First-principles data

[r2SCAN] tetragonal CoFe₂ [I4/mmm, No. 139]: formation energy = -0.2 eV/atom
[r2SCAN+rVV10] AuIrO4 [R-3m] (remark: the magnetic order is undecided): largest atomic moment = 0.28 μB, magnetisation = 0.11 T, size of the spin polarisation at Fermi level = 8 %, lead of parallel spins over the best other order = 0.0 meV per magnetic atom
[r2SCAN+rVV10] monoclinic Re₂BrCl₇ [P2₁/c, No. 14]: density = 4.66 g/cm³, energy above competing phases = 13 meV/atom, cohesive energy = 3.49 eV/atom
[r2SCAN] rhombohedral GaCo₄ [R-3m, No. 166]: density = 8.90 g/cm³, energy above competing phases = 14 meV/atom, cohesive energy = 4.41 eV/atom, states at Fermi level = 0.85 per eV per atom
[HSE06] La3Sc2AlO9 [P-3c1]: computed band gap = 6.0 eV
[PBEsol] orthorhombic Rh₅Ni₂LaB₂(010) slab [Cmmm, No. 65]: surface energy = 2.1 J/m2
[G0W0 with spin-orbit coupling] trigonal Al₂MgSb₂Se₄ [P-3m1, No. 164]: computed band gap = 1.0 eV
[the RPA on the volume (on r2SCAN's orbitals)] orthorhombic Li₅AsO [Pnma, No. 62]: volume by the RPA = 12.17 Å³ per atom
[HSE06] zinc-blende manganese telluride: computed least direct gap = 2.83 eV; vs observed: MnTe (zincblende, F-43m): band gap = 3.2 eV (film, s-p bandgap, MBE epilayer, optical reflectance)
[r2SCAN+rVV10] cubic In₈SbAs₇(331) slab [F-43m, No. 216]: surface energy = 0.8 J/m2
[r2SCAN] triclinic VCu₂O₅ [P-1, No. 2]: largest atomic moment = 0.95 μB, magnetisation = 0.26 T, lead of parallel spins over the best other order = -16 meV per magnetic atom
[r2SCAN+U] monoclinic VCo₂O₅ [C2/m, No. 12]: formation energy = -1.7 eV/atom
[r2SCAN] tetragonal NiSiN₂ [P4₂/mmc, No. 131]: formation energy = -0.7 eV/atom
[r2SCAN] hexagonal Mn₃Ti₂Si [P6₃/mmc, No. 194]: formation energy = -0.4 eV/atom
[r2SCAN] Cu3ScO3 [P2/c]: computed least direct gap = 0.23 eV
[r2SCAN+rVV10] monoclinic Cu₃Si₂Bi₃ [Pm, No. 6]: density = 8.47 g/cm³, energy above competing phases = 69 meV/atom, cohesive energy = 3.68 eV/atom, states at Fermi level = 0.23 per eV per atom